Computed values

ZrHf2CN2 [I4mm] by DFT-PBEsol → min. optical phonon freq. at Γ (imag. as negative) 135.9 cm⁻¹, phonon resistivity ρ_ph perpendicular to c at T = 300 K 10.50 uOhm cm, phonon-limited resistivity along the c axis at 300 K 16.37 uOhm cm, electron-phonon coupling constant λ 0.456, conduction-electron mean free path at 300 K 9.130 nm
AlScO3 [R-3c] by MACE-MPA-0 (machine-learned potential) → min. optical phonon freq. at Γ (imag. as negative) -224.8 cm⁻¹
IrCuK2H6 [P-3m1] by DFT-HSE06 → min. optical phonon freq. at Γ (imag. as negative) -31.88 cm⁻¹
InK2H5 [P4/mmm] by DFT-PBEsol → min. optical phonon freq. at Γ (imag. as negative) 69.10 cm⁻¹
Al2SrO4 [Pnma], under 5 GPa by DFT-PBEsol → min. optical phonon freq. at Γ (imag. as negative) 108.2 cm⁻¹, one-third of the trace of the high-frequency dielectric tensor 3.679, orientationally averaged refractive index in the long-wavelength limit 1.918 [expt.: Al2SrO4 (P21) at ambient pressure: refractive index = 1.663 (at 589 nm, greatest principal value)]
RbMg4Sb3 [P4/mmm], at 4 GPa by DFT-PBEsol → min. optical phonon freq. at Γ (imag. as negative) 64.87 cm⁻¹
YCl [R-3m] by DFT-HSE06 (remark: doubtful: a missing or small moment may come from starting with too little spin, or none) → min. optical phonon freq. at Γ (imag. as negative) -223.6 cm⁻¹
RbCa2Cl5 [Immm], at 4.5 GPa by DFT-r2SCAN → min. optical phonon freq. at Γ (imag. as negative) 76.64 cm⁻¹, one-third of the trace of the high-frequency dielectric tensor 2.950, orientationally averaged refractive index in the long-wavelength limit 1.718